Simulation summary

| Compound | Space group | Method | Result |
|---|---|---|---|
| TlPb2Cl5 | P21/c | r2SCAN+rVV10 | mean vibrational wavenumber of the Tl sublattice 40 cm⁻¹; mean vibrational wavenumber of the Pb sublattice 61 cm⁻¹; mean vibrational wavenumber of the Cl sublattice 137 cm⁻¹ |
| Ti₂Ru₃Sb₂ | R3m, No. 160 | r²SCAN | mean vibrational wavenumber of the Ti sublattice 230 cm⁻¹; mean vibrational wavenumber of the Ru sublattice 186 cm⁻¹; mean vibrational wavenumber of the Sb sublattice 164 cm⁻¹ |
| Sr4AlTaO8 | Cmmm | r²SCAN | mean vibrational wavenumber of the Sr sublattice 144 cm⁻¹; mean vibrational wavenumber of the Al sublattice 403 cm⁻¹; mean vibrational wavenumber of the Ta sublattice 193 cm⁻¹; mean vibrational wavenumber of the O sublattice 407 cm⁻¹ |
| vacancy-ordered double perovskite Cs2SnCl6 | Fm-3m | r2SCAN+rVV10 | mean vibrational wavenumber of the Cs sublattice 57 cm⁻¹; mean vibrational wavenumber of the Sn sublattice 158 cm⁻¹; mean vibrational wavenumber of the Cl sublattice 166 cm⁻¹ |
| AgMgGaTe3 | Cm | r2SCAN+rVV10 | mean vibrational wavenumber of the Ag sublattice 80 cm⁻¹; mean vibrational wavenumber of the Mg sublattice 231 cm⁻¹; mean vibrational wavenumber of the Ga sublattice 156 cm⁻¹; mean vibrational wavenumber of the Te sublattice 105 cm⁻¹ |
| Ca₄BiNTe | Cmcm, No. 63 | r2SCAN+rVV10 | mean vibrational wavenumber of the Ca sublattice 178 cm⁻¹; mean vibrational wavenumber of the Bi sublattice 75 cm⁻¹; mean vibrational wavenumber of the N sublattice 380 cm⁻¹; mean vibrational wavenumber of the Te sublattice 88 cm⁻¹ |
| Ca₂HoTaO₆ | P2₁/c, No. 14 | r²SCAN | mean vibrational wavenumber of the Ca sublattice 208 cm⁻¹; mean vibrational wavenumber of the Ho sublattice 145 cm⁻¹; mean vibrational wavenumber of the Ta sublattice 177 cm⁻¹; mean vibrational wavenumber of the O sublattice 410 cm⁻¹ |
| GaAl(BO3)2 | R-3 | r²SCAN | mean vibrational wavenumber of the Ga sublattice 229 cm⁻¹; mean vibrational wavenumber of the Al sublattice 407 cm⁻¹; mean vibrational wavenumber of the B sublattice 917 cm⁻¹; mean vibrational wavenumber of the O sublattice 570 cm⁻¹ |
| FePS | P2₁/c, No. 14 | r²SCAN | mean vibrational wavenumber of the Fe sublattice 310 cm⁻¹; mean vibrational wavenumber of the P sublattice 336 cm⁻¹; mean vibrational wavenumber of the S sublattice 366 cm⁻¹ |
| GaAl₃O₆ | R3̄, No. 148 | r²SCAN | mean vibrational wavenumber of the Ga sublattice 251 cm⁻¹; mean vibrational wavenumber of the Al sublattice 427 cm⁻¹; mean vibrational wavenumber of the O sublattice 529 cm⁻¹ |
| Sr₄MgSi₂N₆ | Fddd, No. 70 | r²SCAN | mean vibrational wavenumber of the Sr sublattice 134 cm⁻¹; mean vibrational wavenumber of the Mg sublattice 307 cm⁻¹; mean vibrational wavenumber of the Si sublattice 510 cm⁻¹; mean vibrational wavenumber of the N sublattice 488 cm⁻¹ |
| LaCoSi3 | I4mm | r²SCAN | mean vibrational wavenumber of the La sublattice 125 cm⁻¹; mean vibrational wavenumber of the Co sublattice 227 cm⁻¹; mean vibrational wavenumber of the Si sublattice 264 cm⁻¹ |
| BaMn2Sn2 | I4/mmm | r²SCAN | mean vibrational wavenumber of the Ba sublattice 83 cm⁻¹; mean vibrational wavenumber of the Mn sublattice 147 cm⁻¹; mean vibrational wavenumber of the Sn sublattice 110 cm⁻¹ |
| Na₃Co(NO₂)₆ | R3̄, No. 148 | r2SCAN+U | mean vibrational wavenumber of the Na sublattice 174 cm⁻¹; mean vibrational wavenumber of the Co sublattice 313 cm⁻¹; mean vibrational wavenumber of the N sublattice 828 cm⁻¹; mean vibrational wavenumber of the O sublattice 464 cm⁻¹ |
| SmMgIn | P6̄2m, No. 189 | r²SCAN | mean vibrational wavenumber of the Sm sublattice 90 cm⁻¹; mean vibrational wavenumber of the Mg sublattice 204 cm⁻¹; mean vibrational wavenumber of the In sublattice 106 cm⁻¹ |
| Ag₂SnSiTe₄ | Fmm2, No. 42 | r2SCAN+rVV10 | mean vibrational wavenumber of the Ag sublattice 73 cm⁻¹; mean vibrational wavenumber of the Sn sublattice 85 cm⁻¹; mean vibrational wavenumber of the Si sublattice 311 cm⁻¹; mean vibrational wavenumber of the Te sublattice 102 cm⁻¹ |
| KNaTiO₃ | C2/c, No. 15 | r²SCAN | mean vibrational wavenumber of the K sublattice 120 cm⁻¹; mean vibrational wavenumber of the Na sublattice 230 cm⁻¹; mean vibrational wavenumber of the Ti sublattice 356 cm⁻¹; mean vibrational wavenumber of the O sublattice 407 cm⁻¹ |
| K4Re2OCl10 | I4/mmm | r2SCAN+rVV10 | mean vibrational wavenumber of the K sublattice 97 cm⁻¹; mean vibrational wavenumber of the Re sublattice 150 cm⁻¹; mean vibrational wavenumber of the O sublattice 518 cm⁻¹; mean vibrational wavenumber of the Cl sublattice 181 cm⁻¹ |
| ZnSe | R3m, No. 160 | r²SCAN | mean vibrational wavenumber of the Zn sublattice 147 cm⁻¹; mean vibrational wavenumber of the Se sublattice 160 cm⁻¹ |
| MgFeGe₂O₆ | C2/c, No. 15 | r2SCAN+U | mean vibrational wavenumber of the Mg sublattice 308 cm⁻¹; mean vibrational wavenumber of the Fe sublattice 212 cm⁻¹; mean vibrational wavenumber of the Ge sublattice 296 cm⁻¹; mean vibrational wavenumber of the O sublattice 476 cm⁻¹ |
| CuZnF₄ | C2/c, No. 15 | r²SCAN | mean vibrational wavenumber of the Cu sublattice 210 cm⁻¹; mean vibrational wavenumber of the Zn sublattice 184 cm⁻¹; mean vibrational wavenumber of the F sublattice 301 cm⁻¹ |
| AgScSeS | R3m, No. 160 | r²SCAN | mean vibrational wavenumber of the Ag sublattice 65 cm⁻¹; mean vibrational wavenumber of the Sc sublattice 196 cm⁻¹; mean vibrational wavenumber of the Se sublattice 143 cm⁻¹; mean vibrational wavenumber of the S sublattice 242 cm⁻¹ |
| BaSr₂Sb₂ | P3̄m1, No. 164 | r2SCAN+rVV10 | mean vibrational wavenumber of the Ba sublattice 70 cm⁻¹; mean vibrational wavenumber of the Sr sublattice 104 cm⁻¹; mean vibrational wavenumber of the Sb sublattice 90 cm⁻¹ |
| RbAuBr₄ | P2₁/c, No. 14 | r2SCAN+rVV10 | mean vibrational wavenumber of the Rb sublattice 64 cm⁻¹; mean vibrational wavenumber of the Au sublattice 115 cm⁻¹; mean vibrational wavenumber of the Br sublattice 109 cm⁻¹ |
| 6H-perovskite Ba₃TmRu₂O₉ | - | r²SCAN | mean vibrational wavenumber of the Ba sublattice 93 cm⁻¹; mean vibrational wavenumber of the Tm sublattice 151 cm⁻¹; mean vibrational wavenumber of the Ru sublattice 268 cm⁻¹; mean vibrational wavenumber of the O sublattice 386 cm⁻¹ |
| V₃Si₂O₈ | Pc, No. 7 | r2SCAN+U | mean vibrational wavenumber of the V sublattice 284 cm⁻¹; mean vibrational wavenumber of the Si sublattice 568 cm⁻¹; mean vibrational wavenumber of the O sublattice 512 cm⁻¹ |
| Nb₂Co₂GaSb | I4̄2d, No. 122 | r²SCAN | mean vibrational wavenumber of the Nb sublattice 195 cm⁻¹; mean vibrational wavenumber of the Co sublattice 239 cm⁻¹; mean vibrational wavenumber of the Ga sublattice 184 cm⁻¹; mean vibrational wavenumber of the Sb sublattice 172 cm⁻¹ |
| Zn3CoFe8O16 | P-4m2 | r2SCAN+U | mean vibrational wavenumber of the Zn sublattice 184 cm⁻¹; mean vibrational wavenumber of the Co sublattice 211 cm⁻¹; mean vibrational wavenumber of the Fe sublattice 248 cm⁻¹; mean vibrational wavenumber of the O sublattice 444 cm⁻¹ |
| Co₄MnS₈ | C2/m, No. 12 | r²SCAN | mean vibrational wavenumber of the Co sublattice 225 cm⁻¹; mean vibrational wavenumber of the Mn sublattice 184 cm⁻¹; mean vibrational wavenumber of the S sublattice 273 cm⁻¹ |
| SrNi2TeO6 | R3 | r2SCAN+U | mean vibrational wavenumber of the Sr sublattice 150 cm⁻¹; mean vibrational wavenumber of the Ni sublattice 201 cm⁻¹; mean vibrational wavenumber of the Te sublattice 259 cm⁻¹; mean vibrational wavenumber of the O sublattice 441 cm⁻¹ |
| NiAs-type TiS | - | r²SCAN | mean vibrational wavenumber of the Ti sublattice 217 cm⁻¹; mean vibrational wavenumber of the S sublattice 302 cm⁻¹ |
| Ba₄CaCu₃O₉ | Pm3̄n, No. 223 | r²SCAN | average phonon frequency ⟨ω⟩ 254 cm⁻¹; Debye temperature from the first moment of the phonon density of states 488 K; largest gap in the phonon spectrum 236 cm⁻¹; zero-point vibrational energy 47.3 meV per atom; specific isochoric heat capacity c_v at T = 298 K 0.395 J g⁻¹ K⁻¹ |